Computed values

Within DD-r2SCAN, Mg_{Si}-N_{O} in alpha-quartz silicon(IV) oxide (ground-state structure at each charge state q) (remark: depends on the cell's size; not checked against measurements) is found to have a shift per unit pressure of the (+2/+1) defect level measured from the valence band edge, E_T − E_V of -115 meV/GPa and a ∂(E_CBM − ε(+2/+1))/∂P of 244 meV/GPa.